Computed values

- gamma-InSe (R3m), interstitial As: r2SCAN+rVV10 with HSE06 band edges (remark: a lower state may be missing) highest thermodynamically stable charge state 1 e, lower limit of the stable charge states -1 e
- zinc-blende AlP (F-43m), interstitial Mo: hybrid DFT (HSE06) (remark: a lower state may be missing; this method missed its lab check) highest thermodynamically stable charge state 2 e, lower limit of the stable charge states 0.00 e
- trigonal Te, chlorine at a substitutional site (ClTe): DD-RSH-CAM (remark: this method missed its lab check) highest thermodynamically stable charge state 1 e, lower limit of the stable charge states -1 e
- GeSi3 (P-4m2), interstitial Li, an ordered alloy: hybrid DFT (HSE06) (remark: a lower state may be missing; this method missed its lab check) highest thermodynamically stable charge state 1 e, lower limit of the stable charge states 0.00 e
- monoclinic HfO2, yttrium-for-hafnium substitution (YHf): r2SCAN with HSE06 band edges (remark: this method missed its lab check) highest thermodynamically stable charge state 1 e, lower limit of the stable charge states -1 e
- Te-substitutional Ga in freestanding ML GaTe: dielectric-dependent range-separated hybrid r2SCAN q_max (stable charge states) 1 e, lower limit of the stable charge-state range -1 e
- 4H-SiC (P63mc), interstitial Ar: DD-RSH-CAM (remark: the carriers may be the host's own; a lower state may be missing; this method missed its lab check) highest thermodynamically stable charge state 2 e, lower limit of the stable charge states 0.00 e
- wurtzite AlN (P63mc), Nb on Al's site: r2SCAN with HSE06 band edges highest thermodynamically stable charge state 2 e, lower limit of the stable charge states -1 e
- HfZrO4 (hafnium zirconium oxide) (No. 65), lanthanum-for-zirconium substitution (LaZr): r2SCAN with HSE06 band edges (remark: a further charge may be stable; this method missed its lab check) highest thermodynamically stable charge state 0.00 e, lower limit of the stable charge states -1 e
- c-Si, phosphorus at a substitutional site (PSi): DD-RSH-CAM (remark: a further charge may be stable; this method missed its lab check) highest thermodynamically stable charge state 1 e, lower limit of the stable charge states 0.00 e
- wurtzite GaN (No. 186), arsenic-for-nitrogen substitution (AsN): DD-RSH-CAM (remark: a charge may not be stable) highest thermodynamically stable charge state 3 e
- ferroelectric LiTaO3, phosphorus-for-lithium substitution (PLi): r2SCAN with HSE06 band edges (remark: a further charge may be stable) highest thermodynamically stable charge state 4 e, lower limit of the stable charge states 2 e
- alpha-As2Se3, hydrogen interstitial (H_i): DD-RSH-CAM (remark: a lower state may be missing; this method missed its lab check) highest thermodynamically stable charge state 1 e, lower limit of the stable charge states -1 e
- substitutional defect Al_Sn in an unsupported 1T-SnSe2 sheet one monolayer thick: hybrid DFT (HSE06) q_max (stable charge states) 1 e, lower limit of the stable charge-state range -1 e
- orthorhombic Ta3N5, aluminum interstitial (Al_i): hybrid DFT (HSE06) (remark: a further charge may be stable; a lower state may be missing; this method missed its lab check) highest thermodynamically stable charge state 3 e, lower limit of the stable charge states 0.00 e
- monoclinic ZrO2 (P21/c), interstitial Au: DD-RSH-CAM (remark: a further charge may be stable; a lower state may be missing; the carriers may be the host's own; this method missed its lab check) highest thermodynamically stable charge state 3 e, lower limit of the stable charge states -1 e
- BN (No. 216), chromium interstitial (Cr_i): DD-RSH-CAM (remark: a lower state may be missing; this method missed its lab check) highest thermodynamically stable charge state 3 e, lower limit of the stable charge states -2 e
- cristobalite-like GeSe2 (I-42d), Sb on Se's site: DD-RSH-CAM (remark: this method missed its lab check) highest thermodynamically stable charge state 1 e, lower limit of the stable charge states -1 e
- zinc-blende GeSi (No. 216), fluorine interstitial (F_i): hybrid DFT (HSE06) (remark: a lower state may be missing; this method missed its lab check) highest thermodynamically stable charge state 1 e, lower limit of the stable charge states -1 e
- alpha-Ga2O3, magnesium-for-gallium substitution (MgGa): DD-RSH-CAM (remark: the carriers may be the host's own; a charge may not be stable; this method missed its lab check) highest thermodynamically stable charge state 1 e
- beta-MoSi2 (P6222), As on Si's site: DD-RSH-CAM (remark: a further charge may be stable; this method missed its lab check) highest thermodynamically stable charge state 1 e, lower limit of the stable charge states 0.00 e
- zinc-blende InAs, beryllium-for-indium substitution (BeIn): DD-RSH-CAM (remark: this method missed its lab check) highest thermodynamically stable charge state 0.00 e, lower limit of the stable charge states -1 e
- 3C-GaP, hydrogen interstitial (H_i): DD-RSH-CAM (remark: this method missed its lab check) highest thermodynamically stable charge state 1 e, lower limit of the stable charge states -1 e
- CuAu-ordered GaAlAs2, tungsten interstitial (W_i), atomically ordered alloy: DD-RSH-CAM (remark: a lower state may be missing; a charge may not be stable; this method missed its lab check) highest thermodynamically stable charge state 3 e
- MgAl2O4 spinel (Fd-3m), Ga on Al's site: r2SCAN with HSE06 band edges (remark: a charge may not be stable) highest thermodynamically stable charge state 0.00 e, lower limit of the stable charge states -2 e
- cubic SrTiO3, hafnium-for-strontium substitution (HfSr): r2SCAN with HSE06 band edges (remark: a further charge may be stable) highest thermodynamically stable charge state 2 e, lower limit of the stable charge states 0.00 e
- α-SnO (No. 129), silicon-for-tin substitution (SiSn): hybrid DFT (HSE06) (remark: a charge may not be stable; this method missed its lab check) highest thermodynamically stable charge state 2 e
- Ge_Mo point defect in suspended monolayer 2H-MoSe2: dielectric-dependent range-separated hybrid r2SCAN q_max (stable charge states) 1 e, lower limit of the stable charge-state range -2 e
- wurtzite InN (P63mc), interstitial B: DD-RSH-CAM (remark: a lower state may be missing; this method missed its lab check) highest thermodynamically stable charge state 3 e, lower limit of the stable charge states 0.00 e
- 2H-MoS2 (P63/mmc), Nb on Mo's site: r2SCAN+rVV10 with HSE06 band edges (remark: a further charge may be stable; this method missed its lab check) highest thermodynamically stable charge state 0.00 e, lower limit of the stable charge states -1 e
- alpha-AlF3 (R-3c), interstitial Na: DD-RSH-CAM (remark: a lower state may be missing; a further charge may be stable; this method missed its lab check) highest thermodynamically stable charge state 1 e, lower limit of the stable charge states 0.00 e
- zinc-blende CdS (No. 216), oxygen interstitial (O_i): r2SCAN with HSE06 band edges (remark: a lower state may be missing) highest thermodynamically stable charge state 1 e